compound, space group, case, theory, remark, defect formation energy [eV]
Rh₂ZnB, P2₁/m, "neutral point defect v_Zn, relative to the pure elements, supercell of 32 atoms", r2SCAN meta-GGA, -, 2.00
FeSb2O6, P42/mnm, "neutral Fe vacancy, 36-atom cell, from the pure elements", optPBE-vdW, doubtful: it includes the strain energy of another functional's geometry, 3.04
WMoSSe₃, Pmm2, "neutral point defect S_Se (site 2 of 3), relative to the pure elements, supercell of 48 atoms", PET-OMat-S (machine-learned potential), doubtful: it includes the strain energy of another functional's geometry, -0.40
YSc3Ni4, R-3m, "neutral Y vacancy, 32-atom cell, from the pure elements", DFT-LDA, doubtful: it includes the strain energy of another functional's geometry, 3.59
CsMg₂Cd₂As₃, Pmmm, "neutral point defect Cd_As (8-fold site), relative to the pure elements, supercell of 32 atoms", HSE06 hybrid DFT, doubtful: it includes the strain energy of another functional's geometry, 2.85
KCaCl3, Cmcm, "neutral Cu interstitial, 30-atom cell, from the pure elements", SG4, doubtful: it includes the strain energy of another functional's geometry, 3.70
HfZr₂VTe₈, P2/m, "neutral point defect Va_Te (site 1 of 4), relative to the pure elements, supercell of 24 atoms", r2SCAN+D3(BJ), -, 1.70
Al₅PAsSb₃, R3m, "neutral point defect v_As, relative to the pure elements, supercell of 40 atoms", DFT (PBEsol), -, 3.30
Pd₃NiSi₄, Pm, "neutral point defect v_Pd (site 2 of 3), relative to the pure elements, supercell of 32 atoms", r2SCAN meta-GGA, -, 2.37
Au₈In, C2/m, "neutral point defect Hᵢ, in the indium-rich limit, using a cell of 27 atoms", PET-MAD-S 1.6 (machine-learned potential), -, 0.85
YSc₄AlN₆, Cm, "neutral point defect v_Sc (site 4 of 4), relative to the pure elements, supercell of 24 atoms", DFT (PBEsol), doubtful, 10.03
HfPt₉Zn₂, P4/mmm, "neutral point defect Bᵢ, relative to the pure elements, supercell of 24 atoms", DFT (PBEsol), -, -0.14